Calculated properties

Calculations on the reaction O-H* + O-AlBr2* → (O)2AlBr* + HBr (later ligand exchange; following O-H* + AlBr3 → O-AlBr2* + HBr; the grafted Al is bonded to one O and one OH of the surface) on a-SiO₂ surface, OH coverage 4.1 nm⁻² (surface supercell of 1.45 nm²) with ωB97M-V//r2SCAN+rVV10 with a CCSD(T) cluster correction (remark: r2SCAN+rVV10 missed its lab check on barriers; one patch of a glass that a learned potential made; other bonds change too) yield an energy barrier of the reverse surface reaction, from adsorbed products of 0.28 eV and an overall barrier height, largest energy difference between any state and a later, higher one, counting desorption of 1.76 eV.